amorphous 1:2:1 indium-gallium-zinc oxide, In atom (bonded to 5 O; 3.93 Å from the defect) at an O vacancy with one H 2.3 Å away (charge -1; as H on metal; the missing O was bonded to 1 In, 2 Ga and 1 Zn; the metals nearest to the vacant site are Ga at 1.6 Å, In at 1.7 Å, Ga at 2.5 Å, Zn at 2.6 Å and In at 3.7 Å) by r2SCAN meta-GGA (remark: not checked against measurements; a learned potential made the glass; metals trap two of the electrons, and in HSE06 such forms are almost never as stable as charge +1; without the cell's charged background, about 0.2 eV higher per unit of positive charge; with the core hole its sign may differ) → ΔEB(In 1s, initial state) with respect to the pristine-film In average -0.14 eV, defect-induced initial-state shift in the In 1s binding energy of the same atom -0.16 eV
amorphous SiO2 with a surface OH concentration of 4.1 × 10¹⁴ cm⁻², etch step (*O)3SiF + CF4(g) → (*O)2SiF2 + *OCF3 (CF4 breaking the Si-O back bond), fourfold-coordinated Si, initially 1.58 Å from F and 1.60/1.61/1.63 Å from its O neighbors, 1.63 Å bond dissociates, 1.45 nm² simulation cell by r2SCAN+rVV10 (remark: one patch of a glass that a learned potential made; one site of one small amorphous model; the reference surface relaxed to a lower form; the surface is metastable, as it has a lower form) → change in outward dipole moment per cell from the initial surface to the adsorbed products -0.12 e Å
Al3InP4 (P-43m, no. 215), Pd_In, chemically ordered alloy, growth conditions giving the lowest formation energy, Δμ(Pd) = -0.79 eV, Δμ(In) = -0.4 eV with respect to elemental Pd and In by r2SCAN with HSE06 band edges (remark: the defect may not keep this charge in a larger cell; not checked against measurements) → formation energy at the VBM for charge state +3 2.35 eV
inward diffusion of H at the Mo(100) surface, 1.3 H atoms/nm², from its most stable site on the surface to that up to 2.15 Å deep by RPBE on rescaled rev-vdW-DF2 geometries (remark: the same calculation in rev-vdW-DF2 missed its lab check) → overall energy barrier without zero-point correction 1.36 eV
monoclinic Ga2O3, (Li_Ga + C_O) complex, charge +2, on the O site with 3 Ga at 1.84 to 1.94 Å, the O site with 4 Ga at 1.87 to 2.07 Å and the Ga site with 6 O at 1.94 to 2.08 Å, atom: C with 2 O at 1.29 to 1.30 Å, 1 Ga at 2.12 Å and 1 Li at 2.39 Å, part of the defect by r2SCAN ΔSCF (remark: such values missed their lab check) → initial-state C 1s binding-energy shift with respect to the C interstitial with charge +4 -2.77 eV
TiSi2 (Fddd, no. 70), isolated 1.24 nm thick (111) slab, a < b < c setting, 20 atomic layers, Si-terminated on both faces with the cut 0.28 Å above the next Si layer, ordered O adlayer of 4.4 atoms/nm² on the top face, 300 K, current along [10-1] by PBEsol on rescaled r2SCAN geometries (remark: not checked against measurements; partly reconstructed from the ideal cut) → width-normalised ballistic conductance for a chemical potential shift of -0.2 eV 6.76 G₀/nm, width-normalised ballistic conductance for a chemical potential shift of -0.1 eV 6.12 G₀/nm, width-normalised ballistic conductance for a chemical potential shift of +0.1 eV 5.13 G₀/nm, width-normalised ballistic conductance for a chemical potential shift of +0.2 eV 4.48 G₀/nm
MoC (P-6m2, no. 187), Pt_Mo by r2SCAN meta-GGA (remark: not checked against measurements) → solution energy of Pt relative to bulk Pt and bulk Mo 2.87 eV
m-HfO2, (V_O + Ca_Hf) complex, O site surrounded by 3 Hf atoms averaging 2.08 Å away, m_tot(q = +1) = 1 μB, m_tot(q = 0) = 0 μB by HISS (remark: one charge is never the lowest (negative U); this method missed its lab check) → trap level Et − Ev (+1/0) 1.11 eV, trap depth Ec − Et (+1/0) 5.46 eV
process H2O2 + SiH3(OH) → H2O + SiH2(OH)2 in the aqueous phase, purely implicit solvation in pure water, undissociated molecules at 1 M by PBE0-D3(BJ)/SMD//B3LYP-D4 (remark: checked against only a few measurements) → Gibbs free energy of reaction at 25 °C -435.2 kJ mol⁻¹
AlN, Al_i, q = +3, point group Cs by HSE06 at r2SCAN's lattice → d_min(Al–N) at the defect 1.824 Å
Al4Sb3As (P-43m), B on Sb's site, an ordered alloy by DD-RSH-CAM (remark: not converged with the cell's size) → 0–0 transition energy for electron capture starting from charge state -1 1.08 eV, reorganization energy for electron capture by the q = -1 defect 0.28 eV, ⟨ħω⟩ (e⁻ capture, initial q = -1) 33 meV, lower bound to the Huang-Rhys S factor for electron capture at a centre in charge state -1 8.7, classical barrier for nonradiative electron capture in the -1 charge state 0.56 eV, luminescence peak if a centre of charge -1 captures an electron radiatively 0.80 eV
gaseous SnCl2(py), name: dichloro(pyridine)tin by binary-encounter-Bethe (BEB) theory on G0W0 levels//ωB97X-D3(BJ) (remark: this method missed its lab check) → total electron ionization (EI) cross-section maximum 24.6 Å²
(0001)-oriented wurtzite Al0.67Sc0.33N between short-circuited titanium-terminated TiN(111) electrodes, 8 cation planes thick, ordered alloy with zigzag chains of the rarer cation, rock-salt TiN strained to fit the film, single domain, with Al in place of the metal of the electrode's first plane at its top interface, polarized away from the top interface by r2SCAN+rVV10 (remark: the same calculation in HSE06 missed its lab check; the electrode is strained by up to 5.6%; an interface reacted) → electron barrier Φe at the interface with negative bound polarization charge 0.58 eV, electron Schottky barrier height with polarization pointing toward the interface 1.72 eV, hole barrier height for polarization directed away from the interface 2.71 eV, Φp (P pointing toward the interface) 1.58 eV
Ge, Cu_Ge, at the measured lattice, charge 0, spin 1/2, about Cs symmetry, nucleus: Ge with 4 Ge at 2.45 to 2.46 Å, 3.99 Å from the atom with the most spin, mean of 2 alike by r2SCAN on HSE06 geometries (remark: probably depends on the cell's size; sensitive to the k-mesh) → net spin within the atom's Voronoi cell 0.035 electrons
β-Si3N4 (P63/m), Si on N's site next to Ti on Si's site, charge +2, spin 3/2, on the N site with 3 Si at a mean 1.74 Å, about Cs symmetry, nucleus: Si with 4 N at 1.73 to 1.74 Å, 4.85 Å from the atom with the most spin, mean of 2 alike by HSE06 hybrid DFT (remark: the ground state is unsure) → net spin within the atom's Voronoi cell 0.008 electrons, l = 0 projected spin population in the atom's PAW sphere 0.002 electrons, site-projected net spin of p character (PAW sphere) 0.004 electrons, atomic d spin population ρd (PAW sphere) 0.001 electrons
interstitial oxygen near the interface between amorphous HfO2 and the underlying amorphous In3GaZn2O8, a-In3GaZn2O8, 4.3 Å from interface 2, neighbours 1 In + 2 O at q = +2, 3 In + 1 Zn at q = -2 by HSE06 hybrid DFT (remark: one site in one model; a metastable level; the glass itself may hold the carrier; its depth differs with its charge; this method missed its lab check) → (+1/0) charge transition level above the a-In3GaZn2O8 VBM 0.32 eV, E_CBM(a-In3GaZn2O8) − ε(+1/0) 1.95 eV, (+1/0) charge transition level above the a-HfO2 VBM 0.45 eV, E_CBM(a-HfO2) − ε(+1/0) 5.10 eV
(CH3)2NNH2* dissociation to CH3N(CH2)NH2* and H* on the PhEt-covered Ru(0001) surface (1.3 PhEt/nm²), 1.59 nm² cell, PhEt: ethylbenzene by RPBE//rev-vdW-DF2 (remark: any barrier to entering the layer is left out) → ETS − E(gas-phase reactant) 1.18 eV
A-type La2O3, N_O, spin state with total moment 0 μB for defect charge +5 and 1 μB for defect charge +4 by HSE06 hybrid DFT (remark: an unsure charge correction; such energies were too low in their lab check) → vertical emission energy for recombination of a conduction band electron with the defect in charge state +5 2.67 eV
Ge–Ge bond scission by OH⁻ in water for the germanium model cluster Ge(GeH3)(OH)2–GeH3, 4 additional explicit H₂O, etchant at 1 mol L⁻¹, associative reaction path by ωB97M-V/SMD//B3LYP-D4 (remark: this method missed its lab check) → ΔGPC relative to isolated reactants (T = 25 °C) -1.0 kJ mol⁻¹
cubic Sc2O3 (Ia-3), Mn migration by the interstitial mechanism, path: the lowest for long-range travel, charge +3 by HSE06 hybrid DFT (remark: not checked against measurements) → migration energy barrier 0.93 eV
bare a-InGaZnO4 surface, F atom (in C5HF6O2; bonded to C; one of 6 alike) of reacted hexafluoroacetylacetone (enol) (split into C5HF6O2 (on In and Zn) and H (on O)), adsorbed at a surface density of 0.86 × 10¹⁴ per cm² by HSE06 ΔSCF on r2SCAN+rVV10 geometries (remark: not checked against measurements; one small patch, and a learned potential made the glass; other products may be lower) → F 1s chemical shift relative to F bonded to C in gas-phase Hhfac, mean over 6 alike atoms -0.64 eV
product complex for the gas-phase ligand-exchange reaction RhCl(CO)2 + In(CH3)3 → Rh(CH3)(CO)2 + In(CH3)2Cl, 2S+1 = 1 by ωB97X-D3(BJ) → In–Cl separation for the bond created by the reaction 2.57 Å, Mayer bond order of the In–Cl bond formed in the reaction 0.36
Ba-doped polar orthorhombic Hf0.5Zr0.5O2 (Pca2₁) with Ba on 3.12% of cation sites and charge-compensating vacancies on 1.56% of O sites, (001) thin film, in-plane biaxial strain -2%, one Zr16Hf15BaO63 quasirandom supercell, homogeneous ferroelectric switching along the polar/spacer layer-exchange path by HSE06 on r2SCAN+rVV10 geometries → calculated bandgap energy (at the transition state) 5.40 eV
the reaction CH3OH* → CH3* + OH* on Rh(111) precovered with 2.5 Me-amd per nm², 1.57 nm² cell, Me-amd: N,N'-dimethylacetamidinate by harmonic transition-state theory on RPBE//rev-vdW-DF2 (remark: the barrier may be too high, as the path starts above the reactants' lowest state) → log10(k1/s⁻¹), forward step, T = 200 °C -11.6, log10(k1/s⁻¹), forward step, T = 300 °C -7.4, log10(k1/s⁻¹), forward step, T = 400 °C -4.4, 300 °C reverse rate constant per site at unit coverages, log10(k/s⁻¹) -2.7, log10 of the reactive sticking coefficient at 300 °C, neglecting site blocking by the layer -22.7